amorphous In-Ga-Zn oxide (In:Ga:Zn = 4:1:1), O atom (bonded to 4 In at 2.14 to 2.25 Å), defect-free, quenched sample 6
functional: r²SCAN with semicore states
remark: such values missed their lab check; a learned potential made the glass
oxygen-17 quadrupolar coupling C_Q: 1.72 MHz